{"compound": "am-InGaZnO₄", "system": "Ga atom (with a share of the trapped electrons; neighbours O at 1.81, 1.86 and 1.92 Å; nearest metal In at 2.59 Å; 2.5 Å from the defect) at interstitial H (charge -1; as a hydroxyl; nearest metals Zn at 2.4 Å, Zn at 2.5 Å, Ga at 2.5 Å, Ga at 2.5 Å and In at 2.8 Å)", "method": "r²SCAN ΔSCF", "remark": "not checked against measurements; a learned potential made the glass; metals trap two of the electrons, and in HSE06 such forms are almost never as stable as charge +1; without the cell's charged background, about 0.2 eV higher per unit of positive charge", "Ga 2p binding energy relative to the average for gallium in the defect-free film [eV]": -0.46}